Formula & Symmetry & Functional & Calculated band gap [eV] \\
\hline
Nb2Fe3Mo & R-3m & r2SCAN & 0.0 \\